Computed values

- NaV(HPO$_{4}$)$_{2}$ [#15]: r2SCAN+U mean atoms-in-molecules (AIM) charge on Na 0.92 e, mean atoms-in-molecules (AIM) charge on V 2.06 e, mean atoms-in-molecules (AIM) charge on H 0.66 e, mean atoms-in-molecules (AIM) charge on P 3.88 e, mean atoms-in-molecules (AIM) charge on O -1.51 e
- SrY$_{2}$Si$_{6}$ [#191]: r²SCAN mean atoms-in-molecules (AIM) charge on Sr 1.27 e, mean atoms-in-molecules (AIM) charge on Y 1.64 e, mean atoms-in-molecules (AIM) charge on Si -0.76 e
- Ag$_{4}$In$_{2}$Ga$_{5}$ [#71]: r²SCAN mean atoms-in-molecules (AIM) charge on Ag -0.28 e, mean atoms-in-molecules (AIM) charge on In 0.36 e, mean atoms-in-molecules (AIM) charge on Ga 0.08 e
- Y5Ga3 [P63/mcm]: r²SCAN mean atoms-in-molecules (AIM) charge on Y 1.42 e, mean atoms-in-molecules (AIM) charge on Ga -2.36 e
- Sc4Ti3O12 [P1]: r²SCAN mean atoms-in-molecules (AIM) charge on Sc 2.11 e, mean atoms-in-molecules (AIM) charge on Ti 2.35 e, mean atoms-in-molecules (AIM) charge on O -1.29 e
- Sr$_{2}$Ga$_{2}$Al [#12]: r²SCAN mean atoms-in-molecules (AIM) charge on Sr 1.33 e, mean atoms-in-molecules (AIM) charge on Ga -1.52 e, mean atoms-in-molecules (AIM) charge on Al 0.38 e
- Ca3Au2Zn2P4 [P-3m1]: r²SCAN mean atoms-in-molecules (AIM) charge on Ca 1.47 e, mean atoms-in-molecules (AIM) charge on Au -0.69 e, mean atoms-in-molecules (AIM) charge on Zn 0.63 e, mean atoms-in-molecules (AIM) charge on P -1.07 e
- MgZr$_{2}$In$_{5}$ [#55]: r²SCAN mean atoms-in-molecules (AIM) charge on Mg 1.49 e, mean atoms-in-molecules (AIM) charge on Zr 1.02 e, mean atoms-in-molecules (AIM) charge on In -0.71 e